Simulation summary

P$_2$S$_3$ [P2$_1$/m, #11]
functional: HSE06+D3(BJ)
calculated E$_g$^dir: 0.296 eV
direction-averaged hole mass m$_h$ (harmonic mean): 0.041 m0

Pb$_5$Ge$_3$O$_8$ [I4mm, #107]
functional: DD-r2SCANH
calculated E$_g$^dir: 2.035 eV
optical transition energy (median): 6.006 eV

Sn$_2$PtSe$_6$ [C2/m, #12], -1% biaxial strain in the (001) plane
functional: HSE06
calculated E$_g$^dir: 1.596 eV

wurtzite-stannite Cu$_2$ZnSiS$_4$, +1.5% uniaxial strain along [001]
functional: DD-r2SCANH
calculated E$_g$^dir: 2.765 eV
optical transition energy (median): 7.295 eV
experiment: unstrained Cu2ZnSiS4 (wurtz-stannite, Pmn21): smallest direct gap 3.48 eV (single crystal, E parallel to c, extrapolated to 0 K, piezoreflectance)

H$_3$GaNF$_3$ [Aem2, #39], +1.5% biaxial strain in the (010) plane
functional: WC
calculated E$_g$^dir: 5.546 eV

CS2 [Pnma]
functional: DD-PBE0+SOC
calculated E$_g$^dir: 5.158 eV

C6H10O6 [C2], at 4 GPa
functional: ωB97X
calculated E$_g$^dir: 11.40 eV

rocksalt ZnO [Fm-3m, #225]
functional: sX-LDA
calculated E$_g$^dir: 3.801 eV
experiment: ZnO (wurtzite, P63mc): band gap 3.2 eV

Ca$_3$MgMo$_4$O$_{16}$ [C2, #5], +4.5% shear strain between [001] and [010]
functional: r2SCAN
calculated E$_g$^dir: 3.285 eV

double perovskite NaLa$_2$TaO$_6$
functional: HSE06
calculated E$_g$^dir: 5.824 eV

Na$_2$BaNb$_2$O$_7$ [I4/mmm, #139]
functional: evGW0@PBEsol
calculated E$_g$^dir: 3.726 eV

SeO$_3$ [Ama2, #40]
functional: MN12-SX
calculated E$_g$^dir: 4.709 eV

Ag$_2$HgGeS$_2$Se$_2$ [Fmm2, #42]
functional: r2SCAN
calculated E$_g$^dir: 0.217 eV

BaSrO4 [C2/m], at 12 GPa
functional: HSE06
calculated E$_g$^dir: 4.137 eV
direction-averaged hole mass m$_h$ (harmonic mean): 2.353 m0

CaZrPb$_2$O$_6$ [F-43m, #216], on the lattice of CaTiPb2O6
functional: PBEsol
calculated E$_g$^dir: 3.136 eV

CaSnO3 [R-3]
functional: LDA
calculated E$_g$^dir: 3.312 eV